Simulation summary

BaCoS$_2$O$_8$ (C2/m) / PET-OMat-S (machine-learned potential) / G$_{VRH}$ 25.56 GPa / E$_{VRH}$ 65.86 GPa / ν (Hill average) 0.288 / longitudinal wave speed c$_L$ in a polycrystal 4.840 km/s / speed of sound (shear waves, polycrystal) 2.639 km/s / Debye temperature from elastic constants 358.2 K
TiW3 (R-3m), Re substituting for W, 1 in 24 / r2SCAN / substitutional energy -0.64 eV